First-principles data

tetragonal Ta4BC [I422], applied [001]–[100] shear of +6.75% by DFT-PBE → average DOS within approximately ±0.2 eV of the Fermi level 0.511 states/eV per atom, E_strained − E_unstrained 28.33 meV/atom, shearing stress 10.10 GPa
beta-MnNi, (001)-plane biaxial strain: +2%, cell clamped out of plane by DFT-PBE → average DOS within approximately ±0.2 eV of the Fermi level 0.739 states/eV per atom, Fermi velocity averaged over the Fermi surface 3.777 10⁵ m/s, spin polarization near the Fermi level -51.55 %, highest spin moment of any atom 3.611 μ_B, E_strained − E_unstrained 8.521 meV/atom, mean biaxial stress (tension positive) 5.486 GPa
TaSnSe4 [P-3m1] by DFT-PBEsol → average DOS within approximately ±0.2 eV of the Fermi level 0.341 states/eV per atom
rhombohedral Al3Ba3SiGe2 [R32] by PBE+D3 → average DOS within approximately ±0.2 eV of the Fermi level 0.552 states/eV per atom
MnSi [P213], on the lattice of MnGe by DFT-PBE → average DOS within approximately ±0.2 eV of the Fermi level 0.652 states/eV per atom, spin polarization near the Fermi level 2.04 %, highest spin moment of any atom 2.045 μ_B [lab value: unstrained MnSi (B20, P213): ordered moment = 0.4 μB (for Mn, approximate, low-temperature helical phase)]
orthorhombic Si2CGe [Pmm2], applied [100]–[001] shear of +2.25% by DFT-PBEsol → average DOS within approximately ±0.2 eV of the Fermi level 0.142 states/eV per atom, Fermi velocity averaged over the Fermi surface 5.263 10⁵ m/s, E_strained − E_unstrained 2.123 meV/atom, shearing stress 1.920 GPa
hexagonal Pt2Si, +3% strain along the [1-100] axis, no transverse cell relaxation by DFT-PBE → average DOS within approximately ±0.2 eV of the Fermi level 0.203 states/eV per atom
Ni2AlSb [P4mm], -3% biaxial strain in the (100) plane by DFT-PBE → average DOS within approximately ±0.2 eV of the Fermi level 0.406 states/eV per atom, Fermi velocity averaged over the Fermi surface 4.787 10⁵ m/s, mean biaxial stress (tension positive) -4.181 GPa